First-principles data

| formula | method | remark | result |
|---|---|---|---|
| non-crystalline Fe–Co–B (43 at.% Fe, 36 at.% Co and 21 at.% B) | r2SCAN | a learned potential made the glass | harmonic vibrational heat capacity per unit mass at 500 K 0.496 J g⁻¹ K⁻¹; harmonic vibrational heat capacity per unit mass at 600 K 0.505 J g⁻¹ K⁻¹ |
| glassy Ge–Te–Se–S (32 at.% Ge, 24 at.% Te, 25 at.% Se and 19 at.% S) | r2SCAN+rVV10 | a learned potential made the glass | density 4.29 g/cm³ |
| glassy Si-B-Ca-Y-O-N (cation ratio Si:B:Ca:Y = 53:22:18:7, N/(N+O) = 0.3) | r2SCAN+rVV10 | a learned potential made the glass | compressional wave velocity 6.49 km s⁻¹; S-wave velocity 3.51 km s⁻¹ |
| glassy MgHfZrOx (Mg:Hf:Zr = 45:31:24) | r2SCAN+rVV10 | a learned potential made the glass | harmonic vibrational heat capacity per unit mass at 100 K 0.159 J g⁻¹ K⁻¹; harmonic vibrational heat capacity per unit mass at 150 K 0.253 J g⁻¹ K⁻¹; harmonic vibrational heat capacity per unit mass at 200 K 0.328 J g⁻¹ K⁻¹; harmonic vibrational heat capacity per unit mass at 250 K 0.384 J g⁻¹ K⁻¹; harmonic vibrational heat capacity per unit mass at 300 K 0.424 J g⁻¹ K⁻¹; harmonic vibrational heat capacity per unit mass at 400 K 0.475 J g⁻¹ K⁻¹ |
| glassy SiNaPOx (Si:Na:P = 64:27:9) | r2SCAN+rVV10 | a learned potential made the glass | average Born effective charge of Na 1.09 e; average Born effective charge of O -1.57 e; average Born effective charge of P 3.18 e; average Born effective charge of Si 3.13 e |
| glassy SiAlHfOx (Si:Al:Hf = 40:33:27) | r2SCAN with HSE06's shift | a learned potential made the glass | computed optical band gap (Tauc) 6.055 eV; refractive index (633 nm) 1.684 |
| glassy B–C–N (26 at.% B, 48 at.% C and 26 at.% N, 2.574 g/cm3) | r2SCAN+rVV10 | a learned potential made the glass | pressure 5.5 GPa |
| glassy Si–Te–Se (11 at.% Si, 8 at.% Te and 81 at.% Se) | r2SCAN with HSE06's shift | a learned potential made the glass | refractive index (1550 nm) 2.599 |
| amorphous C64Si36 at 2.861 g/cm³ | r2SCAN+rVV10 | a learned potential made the glass | pressure 0.6 GPa |
| glassy Sb–Te–Se (29 at.% Sb, 63 at.% Te and 8 at.% Se) | r2SCAN with HSE06's shift | a learned potential made the glass; this method failed a lab check: Tauc gap, between like materials | computed optical band gap (Tauc) 0.567 eV |
| glassy AlSiGeLaOx (Al:Si:Ge:La = 45:25:19:11) | r2SCAN+rVV10 | a learned potential made the glass | harmonic vibrational heat capacity per unit mass at 100 K 0.215 J g⁻¹ K⁻¹; harmonic vibrational heat capacity per unit mass at 150 K 0.337 J g⁻¹ K⁻¹; harmonic vibrational heat capacity per unit mass at 200 K 0.439 J g⁻¹ K⁻¹; harmonic vibrational heat capacity per unit mass at 250 K 0.522 J g⁻¹ K⁻¹; harmonic vibrational heat capacity per unit mass at 300 K 0.589 J g⁻¹ K⁻¹; harmonic vibrational heat capacity per unit mass at 400 K 0.684 J g⁻¹ K⁻¹ |
| glassy As–Te (13 at.% As and 87 at.% Te) | r2SCAN+rVV10 | a learned potential made the glass | density 5.67 g/cm³ |
| glassy SiAlCaOx (Si:Al:Ca = 57:36:7) | r2SCAN+rVV10 | a learned potential made the glass | density 2.492 g/cm³; Young modulus 81.428 GPa; mean coordination of the cations 4.226; mean bond distance 1.757 angstrom; ΔE_form -3.057 eV atom⁻¹ |
| amorphous Si68Li32 oxide | r2SCAN with HSE06's shift | a learned potential made the glass | computed optical band gap (Tauc) 6.808 eV; refractive index (633 nm) 1.516 |
| glassy Ge–Te–Se (23 at.% Ge, 40 at.% Te and 37 at.% Se) | r2SCAN+rVV10 | a learned potential made the glass | density 4.85 g/cm³ |
| amorphous Ge21Sb12Te67 | r2SCAN | a learned potential made the glass | low-frequency dielectric constant 34.716 |